DFT results

Crystal & Space group & Case & Theory & Remark & Result \\
\hline
monoclinic HfO2 & P21/c & interstitial N next to interstitial N, charge 0 & r2SCAN & - & Bader charge of Hf (one atom 3.3 Å from the defect's centre) 2.65 e; Bader charge of O (one atom 4.4 Å from the defect's centre) -1.34 e; Bader charge of O (one atom 4.6 Å from the defect's centre) -1.35 e \\
wurtzite GaN with Y on 8.33% of the cation sites & - & stress-free, one quasi-random Ga44Y4N48 cell, single domain & LDA & the same calculation in r2SCAN+rVV10 missed its lab check & piezoelectric constant d33 5.2 pm/V; piezoelectric constant d31 -2.4 pm/V; piezoelectric constant d15 -3.9 pm/V; piezoelectric constant d33,f of a clamped film (along c) 3.52 pm/V \\
Co(tmeda) adsorbed on Si-terminated CoSi2(111) precovered with 16.1 Si per nm² & - & 1.12 nm² cell, tmeda: tetramethylethylenediamine & RPBE//rev-vdW-DF2 & the same calculation in rev-vdW-DF2 missed its lab check on clean surfaces & formation energy (against Co(s), CH4(g), NH3(g) and H2(g)) 7.36 eV; change in adsorption energy from the clean surface (positive if weaker) 0.77 eV \\
Tl-doped In2O3 (Ia-3, 6.25% of In sites substituted, 1.9×10²¹ cm⁻³) & - & ordered array of neutral impurities, 6 nearest-neighbor O, pure host's r2SCAN lattice, local symmetry 2, spin-orbit coupling neglected & r2SCAN & not checked against measurements; another form is close in energy, and other methods may prefer it & band velocity relative to the undoped band's (corrected for the array's band folding, conduction band, at the level that one electron per dopant would reach) 0.96; spectral weight kept by the unfolded band (conduction band, at the level that one electron per dopant would reach) 87 %; share of the band on Tl (conduction band, at the level that one electron per dopant would reach) 14 %; share of the band on the replaced atom before doping (conduction band, at the level that one electron per dopant would reach) 3.4 % \\